Within PBE, hexagonal Hf6AlSiC4 in P-6m2 (on the lattice of Ti6AlSiC4) is found to have a mean density of states in a window of roughly ±0.4 eV centred on EF of 0.261 states/eV per atom. Within LDA, NaLiNi4O6 in P-3m1 is found to have a mean density of states in a window of roughly ±0.4 eV centred on EF of 0.776 states/eV per atom, an electron spin polarization in an energy window around EF of -7.20 % and a largest local spin magnetic moment μ_spin of 0.842 μB. Within r2SCAN, V2CoNiSi8 in R3m (+2% biaxial strain in the (0001) plane) is found to have a mean density of states in a window of roughly ±0.4 eV centred on EF of 0.441 states/eV per atom. Within r2SCAN+D3(BJ), hexagonal InB2Sb3 in P-6m2 is found to have a mean density of states in a window of roughly ±0.4 eV centred on EF of 0.313 states/eV per atom. Within LAK, orthorhombic TiNb4VN6 in Pmm2 is found to have a mean density of states in a window of roughly ±0.4 eV centred on EF of 0.498 states/eV per atom. tetragonal Pd2LiBi in P4/mmm (P4/mmm order with 33% unlike pairs) was studied in PBEsol, where its mean density of states in a window of roughly ±0.4 eV centred on EF equals 0.442 states/eV per atom and its relative energy vs. Fm-3m ordering equals 121.3 meV per atom. Within r2SCAN, monoclinic Ta4Co6RhCu in Cm is found to have a mean density of states in a window of roughly ±0.4 eV centred on EF of 1.068 states/eV per atom, an electron spin polarization in an energy window around EF of -9.23 % and a largest local spin magnetic moment μ_spin of 1.645 μB. hexagonal TaMo3S8 in P-6m2 was studied in PBEsol, where its mean density of states in a window of roughly ±0.4 eV centred on EF equals 0.175 states/eV per atom. Sn2SiGe3 in Cm (+1.5% uniaxial strain along [010], other dimensions held) was studied in MS2, where its mean density of states in a window of roughly ±0.4 eV centred on EF equals 0.083 states/eV per atom. tetragonal NbZrSi2O8 in I-4 was studied in PBEsol (remark: doubtful), where its mean density of states in a window of roughly ±0.4 eV centred on EF equals 0.244 states/eV per atom. Within r2SCAN+rVV10, orthorhombic Ba2LaAg3O7 in Pmmm is found to have a mean density of states in a window of roughly ±0.4 eV centred on EF of 0.187 states/eV per atom. Within r2SCAN, monoclinic Hf2WTiO8 in Pm (-2.4% biaxial strain in the (001) plane, other dimensions held) is found to have a mean density of states in a window of roughly ±0.4 eV centred on EF of 0.255 states/eV per atom, an electron spin polarization in an energy window around EF of 58.62 % and a largest local spin magnetic moment μ_spin of 0.891 μB. orthorhombic Pb2Si2CGe3 in Cmm2 (on the lattice of Sn2Si2CGe3) was studied in LDA, where its mean density of states in a window of roughly ±0.4 eV centred on EF equals 0.080 states/eV per atom. Within PBE+D4, tetragonal In3Na5O4 in I4/mmm is found to have a mean density of states in a window of roughly ±0.4 eV centred on EF of 0.356 states/eV per atom. Within revTPSS, W3ReS6Se2 in P3m1 is found to have a mean density of states in a window of roughly ±0.4 eV centred on EF of 0.207 states/eV per atom. Within PBE+D3(BJ), orthorhombic MoReS3Se in Pmm2 (+1.2% shear strain between [001] and [100]) is found to have a mean density of states in a window of roughly ±0.4 eV centred on EF of 0.428 states/eV per atom, an E_strained − E_unstrained of 0.623 meV per atom and a shear stress τ of 0.936 GPa. Ga2InB3As6 in P3m1 (on the lattice of Ga2InB3P6) was studied in rev-vdW-DF2, where its mean density of states in a window of roughly ±0.4 eV centred on EF equals 0.405 states/eV per atom. Within r2SCAN+rVV10, hexagonal CaCdIn10 in P6/mmm (remark: doubtful) is found to have a mean density of states in a window of roughly ±0.4 eV centred on EF of 0.398 states/eV per atom. Within LDA, tetragonal CoNi3Si8 in P4/mmm (-1% biaxial strain in the (001) plane) is found to have a mean density of states in a window of roughly ±0.4 eV centred on EF of 0.225 states/eV per atom. Within r2SCAN+D3(BJ), Pt2Se3Te in P-3m1 (+2% biaxial strain in the (0001) plane, other dimensions held) is found to have a mean density of states in a window of roughly ±0.4 eV centred on EF of 0.270 states/eV per atom, an E_strained − E_unstrained of 12.42 meV per atom and a mean in-plane stress (negative in compression) of 4.394 GPa. rhombohedral Co3Ir2Si10 in R-3m was studied in r2SCAN, where its mean density of states in a window of roughly ±0.4 eV centred on EF equals 0.307 states/eV per atom. Within r2SCAN, orthorhombic RuCo2NiSi8 in Cmmm (at 10 GPa) is found to have a mean density of states in a window of roughly ±0.4 eV centred on EF of 0.285 states/eV per atom. rhombohedral Li8VO6 in R-3 was studied in LDA (remark: doubtful), where its mean density of states in a window of roughly ±0.4 eV centred on EF equals 0.241 states/eV per atom and its electron spin polarization in an energy window around EF equals 99.08 %. orthorhombic RuCo4Si10 in Immm (+1.5% biaxial strain in the (001) plane) was studied in PBE, where its mean density of states in a window of roughly ±0.4 eV centred on EF equals 0.426 states/eV per atom, its E_strained − E_unstrained equals 3.803 meV per atom and its mean in-plane stress (negative in compression) equals 2.798 GPa. Within PBEsol, hexagonal Mg2Ni (-0.5% biaxial strain in the (11-20) plane) is found to have a mean density of states in a window of roughly ±0.4 eV centred on EF of 0.487 states/eV per atom, an E_strained − E_unstrained of 0.389 meV per atom and a mean in-plane stress (negative in compression) of -0.740 GPa. MgVPBr in P4/mmm was studied in revPBE (remark: doubtful), where its mean density of states in a window of roughly ±0.4 eV centred on EF equals 0.640 states/eV per atom. Within PBE, monoclinic Hf6CN5 in C2/m is found to have a mean density of states in a window of roughly ±0.4 eV centred on EF of 0.254 states/eV per atom. T2-Mo5B2Si (+2.4% biaxial strain in the (001) plane) was studied in r2SCAN, where its mean density of states in a window of roughly ±0.4 eV centred on EF equals 0.608 states/eV per atom, its E_strained − E_unstrained equals 21.24 meV per atom and its mean in-plane stress (negative in compression) equals 10.56 GPa. trigonal MnFe2Ni9 in P-3m1 was studied in PBEsol, where its mean density of states in a window of roughly ±0.4 eV centred on EF equals 0.843 states/eV per atom, its electron spin polarization in an energy window around EF equals -34.69 % and its largest local spin magnetic moment μ_spin equals 3.168 μB. Within LAK, orthorhombic W3Hf5Si6Ge2 in Pmm2 (+2.4% uniaxial strain along [010]) is found to have a mean density of states in a window of roughly ±0.4 eV centred on EF of 0.373 states/eV per atom, an E_strained − E_unstrained of 4.554 meV per atom and a uniaxial stress (tension positive) of 3.399 GPa. Within PBEsol, orthorhombic VAsBr in Cmmm (at 4 GPa) is found to have a mean density of states in a window of roughly ±0.4 eV centred on EF of 0.597 states/eV per atom and a largest local spin magnetic moment μ_spin of 1.387 μB. Within PBEsol, trigonal ordered Sn0.125Ge0.625Si0.25 in P3m1 (P3m1 order with 40% unlike pairs) is found to have a mean density of states in a window of roughly ±0.4 eV centred on EF of 0.110 states/eV per atom and an energy per atom referenced to the P3m1-ordered phase with 20% unlike pairs of 1.818 meV per atom.